GGA-PBEsol gives Ba₂SrSi₆N₂O₁₂ in P3, No. 143 (pressurized to 3 GPa) a hole mass (harmonic mean over directions) of 1.960 m_e.

GGA-PBEsol predicts that the yttrium scandium gallium nitride Y₂Sc₂GaN₅ in R3m, No. 160 has a hole mass (harmonic mean over directions) of 0.586 m_e.

GGA-PBEsol gives the scandium bismuth indium oxide ScBi₂InO₆ in R-3, No. 148 (remark: doubtful) a hole mass (harmonic mean over directions) of 3.002 m_e.

GGA-PBEsol predicts that GeC₃O₈ in C2, No. 5 ((001) plane strained biaxially by +3%) has a hole mass (harmonic mean over directions) of 2.019 m_e, an energy relative to the unstrained cell of 7.140 meV/atom and a mean in-plane stress, positive in tension of 4.678 GPa.

GGA-PBEsol predicts that Al2PAs in P-4m2 has a hole mass (harmonic mean over directions) of 0.290 m_e, a shear modulus (Hill average) of 42.45 GPa, a Young's modulus (Hill average) of 108.1 GPa, an elastic constant C11 of 144.8 GPa and an elastic constant C12 of 33.64 GPa.

PBEsol+D3(BJ) predicts that a 2D slab of indium monosulfide (InS) (in-plane uniaxial ε = +0.8%, ⊥ shortest lattice translation) (remark: doubtful) has a hole mass (harmonic mean over directions) of 3.344 m_e.

GGA-PBEsol gives TiSiO4 in Cmmm a hole mass (harmonic mean over directions) of 1.773 m_e, a shear modulus (Hill average) of 149.6 GPa and a Young's modulus (Hill average) of 375.9 GPa.

PBE+D3(BJ) predicts that the magnesium zinc oxide Mg₂Zn₃O₅ in Imm2, No. 44 (under uniaxial strain of -1% in the [100] direction) (remark: doubtful) has a hole mass (harmonic mean over directions) of 1.188 m_e.

r²SCAN predicts that cubic BaTiO3 in Pm-3m (-4.5% biaxial strain in the (001) plane) (remark: doubtful) has a hole mass (harmonic mean over directions) of 1.121 m_e.

PBEsol+D3(BJ) predicts that aluminum sulfide (Al₂S₃) in R3, No. 146 has a hole mass (harmonic mean over directions) of 1.268 m_e.

GGA-PBEsol predicts that the sodium indium telluride NaInTe₂ in I4/mcm, No. 140 (pressurized to 0.5 GPa) has a hole mass (harmonic mean over directions) of 0.446 m_e.

GGA-PBEsol gives the zinc gallium aluminum oxide Zn₃GaAlO₆ in R3m, No. 160 (under uniaxial strain of -3% in the [0001] direction) a hole mass (harmonic mean over directions) of 1.061 m_e, an energy relative to the unstrained cell of 7.489 meV/atom and a uniaxial stress, positive in tension of -7.072 GPa.

PBE+D4 gives B1 rubidium fluoride (remark: doubtful) a hole mass (harmonic mean over directions) of 3.198 m_e.

GGA-PBE predicts that the sodium lithium niobium oxide NaLiNb₂O₆ in R3, No. 146 (+1.6% biaxial (11-20) strain at constant perpendicular cell length) (remark: doubtful) has a hole mass (harmonic mean over directions) of 3.143 m_e.

rev-vdW-DF2 gives B4N3As in P-6m2 a hole mass (harmonic mean over directions) of 0.066 m_e.

r²SCAN predicts that SnGe₄SeTe₄ in Cm, No. 8 ((010) plane strained biaxially by -1%) has a hole mass (harmonic mean over directions) of 0.182 m_e, an energy relative to the unstrained cell of 1.413 meV/atom and a mean in-plane stress, positive in tension of -0.737 GPa.

RPBE gives KCaZrBiO6 in F-43m (on the lattice of KCaZrNbO6) (remark: doubtful) a hole mass (harmonic mean over directions) of 1.354 m_e.

GGA-PBE gives Pb2HfTiO6 in P4mm a hole mass (harmonic mean over directions) of 0.568 m_e and an energy relative to the P4/mmm structure of -44.01 meV/atom.

LDA predicts that the potassium silver aluminum chloride K₂AgAlCl₆ in Fm-3m, No. 225 ((001) plane strained biaxially by -0.8%) (remark: doubtful) has a hole mass (harmonic mean over directions) of 0.958 m_e.

rev-vdW-DF2 predicts that the chromium molybdenum oxide CrMoO₆ in P2₁/m, No. 11 has a hole mass (harmonic mean over directions) of 1.987 m_e.

MS2 gives the lanthanum yttrium lutetium oxide La₂YLuO₆ in Pm, No. 6 (remark: doubtful) a hole mass (harmonic mean over directions) of 7.340 m_e.

mBJ predicts that Zn₂SiGeN₄ in Pc, No. 7 ((001) plane strained biaxially by -1%) has a hole mass (harmonic mean over directions) of 1.270 m_e.

GGA-PBE gives barium aluminum tantalate (Ba₂AlTaO₆) in Fm-3m, No. 225 a hole mass (harmonic mean over directions) of 1.169 m_e, a shear modulus (Hill average) of 102.0 GPa, a Young's modulus (Hill average) of 253.1 GPa, a Poisson's ratio (Hill average) of 0.241 and a longitudinal speed of sound in a polycrystal of 6.364 km/s.

r²SCAN gives a sheet of InCl3 (remark: doubtful) a hole mass (harmonic mean over directions) of 2.067 m_e.

GGA-PBEsol predicts that lanthanum yttrium oxide (LaYO₃) in P3m1, No. 156 (under uniaxial strain of +1% in the [0001] direction) (remark: doubtful) has a hole mass (harmonic mean over directions) of 1.681 m_e.

r²SCAN+D3(BJ) gives Mo₂S₃Te in Pmn2₁, No. 31 a hole mass (harmonic mean over directions) of 0.939 m_e.

rSCAN predicts that wolframite-type ScNbO4 in P2/c (+2% biaxial strain in the (001) plane, other dimensions held) (remark: doubtful) has a hole mass (harmonic mean over directions) of 2.588 m_e.

GGA-PBEsol gives the tantalum niobium oxide TaNbO₅ in Pm, No. 6 (+1.6% biaxial (001) strain at constant perpendicular cell length) (remark: doubtful) a hole mass (harmonic mean over directions) of 2.189 m_e.

GGA-PBE gives Rb3NbO8 in I-42m (-1.5% biaxial strain in the (100) plane) (remark: doubtful) a hole mass (harmonic mean over directions) of 4.505 m_e.

PBE+D3(BJ) predicts that Al6P2As3Sb in Cm (+1.6% uniaxial strain along [001]) has a hole mass (harmonic mean over directions) of 0.282 m_e.

PBE+D3(BJ) gives Na₂In₂O₃Se in Imm2, No. 44 (remark: doubtful: the gap is so narrow that the bands may be inverted) a hole mass (harmonic mean over directions) of 2.804 m_e.

r²SCAN predicts that TiSiC2 in P3m1 has a hole mass (harmonic mean over directions) of 0.389 m_e.